Calculated properties

With DD-PBE0 on HSE06 geometries, we obtain for the silicon–oxygen complex (Si_Hf–O_i) in o-hafnium oxide (Pca2_1) (charge -1, spin 1/2, about C1 symmetry, nucleus: O with 1 Si at 1.76 Å, 1 O at 1.98 Å and 2 Hf at 2.13 to 2.26 Å, part of the defect and with the most spin) (remark: this charge is never the stable one; the electron may be partly the host's own) a ¹⁷O isotropic hyperfine coupling constant of -68.0 MHz, a ¹⁷O anisotropic hfi parameter (A∥ − a)/2 of -81.5 MHz and a net unpaired spin inside the atomic Voronoi polyhedron of 0.478 electrons.